Task: estimate the DFT-LDA result for Ni4GeSi3 (Pm) (+1.5% uniaxial strain along [100]).
Answer: density of states within about 0.2 eV of the Fermi level 0.272 states/eV per atom, energy relative to the unstrained cell 1.472 meV/atom and uniaxial stress, positive in tension 2.890 GPa

Q: What does TPSS give for CuBiSe2 (R3m)?
A: The density of states within about 0.2 eV of the Fermi level is 0.362 states/eV per atom and the mean Fermi velocity is 3.355 10⁵ m/s.